Simulation summary

BaCaAu2As2 (11-20) surface [P-3m1, no. 164], 4.5 Å thick film | HSEsol+SOC | ionization energy: 3.9 eV
SnWO5 [C2, no. 5], substitutional bismuth on the tin site (Bi_Sn), 1 of 4 replaced | PBEsol (remark: doubtful) | substitution energy: 2.5 eV
CaCu2P2 [P4/nmm], (100) surface, 4.0 Å film | PBEsol | density of states within about 0.2 eV of the Fermi level: 0.426 states/eV per atom
Sc8P4Se3S [Fmm2, no. 42] | r2SCAN | energy of formation: -1.9 eV/atom